Simulation summary

DFT (r2SCAN) gives InGaAl3Sb5 (space group Cm) (+1.6% biaxial strain in the (001) plane) (remark: doubtful) an electron effective mass of 0.07 mₑ.
WC gives LuAlLa2O6 (space group Pm) (+2% uniaxial strain along [001], other dimensions held) a calculated minimum direct energy gap of 3.601 eV.
DFT-PBEsol gives Ni3GeSe4 (space group Pmm2) a mean atomic volume of 19.4 Å³/atom.
MS1 predicts that ullmannite-type BiIrSe (-1.6% uniaxial strain along [111]) has an electron effective mass of 0.25 mₑ.
DSH predicts that VSc2AsO8 (space group I-4) has a calculated E_g of 5.35 eV.
TASK gives CoMo2Ge (space group F-43m) a DOS near E_F (about ±0.2 eV) of 0.666 states/eV per atom, a Fermi velocity averaged over the Fermi surface of 3.585 10⁵ m/s, a spin polarisation near the Fermi level of -11.53 % and a largest on-site spin moment of 1.634 Bohr magnetons.
PET-OMat-S (machine-learned potential) gives Cd7HgSe7Te (space group P3m1) an elastic stiffness constant C44 of 13.24 GPa, a ν (Hill average) of 0.340, an aggregate compressional wave velocity V_P of 3.318 km s⁻¹, a transverse acoustic velocity v_T in polycrystalline form of 1.634 km s⁻¹ and a θ_D^el of 174.3 K.
B3PW91 predicts that InTlZn3Se6 (space group R3) has a calculated E_g of 1.71 eV.
DFT (r2SCAN) gives Mg2Pt9Pd (space group P4/mmm) an elastic stiffness constant C33 of 302.3 GPa, an elastic stiffness constant C44 of 101.2 GPa, a ν (Hill average) of 0.334, an aggregate compressional wave velocity V_P of 4.357 km s⁻¹, a transverse acoustic velocity v_T in polycrystalline form of 2.174 km s⁻¹ and a θ_D^el of 293.5 K.
DFT (r2SCAN) predicts that bunsenite (nickel monoxide) (+0.8% biaxial strain in the (001) plane) (remark: not the ground state) has a largest on-site spin moment of 1.695 Bohr magnetons, a total energy per atom referenced to zero strain of 1.407 meV/atom and a mean in-plane stress (negative in compression) of 3.248 GPa. Experimentally, unstrained NiO (Fm-3m) has an ordered moment of 1.77 μB (for Ni).
PBEsol+DMFT gives manganese aluminum (MnAl) (space group P4/mmm) (+3% uniaxial strain along [110], other dimensions held) a largest paramagnetic-state d-shell local moment at long times of 2.346 Bohr magnetons and a largest instantaneous d-electron local moment of 2.817 Bohr magnetons.
MACE-MPA-0+D3(BJ) (machine-learned potential) predicts that La2CaO4 (space group Fd-3m) has a mean atomic volume of 18.5 Å³/atom.
DFT (LDA) gives SnPb4STe4 (space group I4/mmm) a mean atomic volume of 31.2 Å³/atom.
DFT (r2SCAN) gives GaOs2W (space group P4/mmm) a formation energy of -0.02 eV per atom.
DD-r²SCANH predicts that MgCdSe2 (space group Amm2) (-0.5% biaxial strain in the (100) plane) has a strong-absorption onset (α = 10 μm⁻¹) of 4.018 eV, a reflectance (589 nm) of 14.83 %, a real part of the complex refractive index at 589 nm of 2.252, an extinction coefficient at 589 nm of 0.000, a real part of the complex refractive index at 193 nm of 2.645 and an extinction coefficient at 193 nm of 1.209.
MACE-MPA-0 (machine-learned potential) gives In2Au4YCe (space group P4/mmm) (remark: without LO-TO splitting) a highest-frequency Γ mode without LO–TO splitting of 128 cm⁻¹.